According to transition-state theory on r2SCAN+rVV10 (no better than guessing on published processes), the initial uptake of MoCl5 after the inhibitor trichloro(propyl)silane (100 Pa; a full layer wherever it stays) on clean Mo(110) vs. a-Si3N4, σ(NH2) = 4.3 nm⁻², σ(NH) = 4.3 nm⁻² (10 Pa precursor partial pressure) (remark: this method missed its lab check on sticking probabilities; first steps on ideal surfaces, not a film's selectivity; one patch of a glass that a learned potential made; the limits are for a further step that takes 1 s or no time; the slab has a lower form; this approach missed its lab check on selectivity; uptake on Mo(110) is rough; uptake on Si3N4 is rough) has a lower limit of log10 of the uptake rate on Mo(110) over that on Si3N4 (400 °C) of 13.5 and a upper limit of log10 of the uptake rate on Mo(110) over that on Si3N4 (400 °C) of 15.0.